Computed values

PBEsol ΔSCF on r²SCAN geometries run on Ti3AlC(001)/m-HfO2(001)/Ti3AlC(001) MIM structure, Al atom (bonded to 1 O at 1.90 Å and 7 Ti at 2.73 to 3.10 Å; in the electrode's outer plane) in a stack (remark: atoms' shifts narrowly missed their lab check; one small model of the interface; the stack's own moments are left out) finished: Fermi-level-referenced Al 2p binding energy (calibrated with one measured line) = 73.07 eV